Computed values

compound  system  method  electron work function [eV]
Heusler GaFe2Ti  (110) surface, d_slab = 8.1 Å  DFT (LDA)  4.84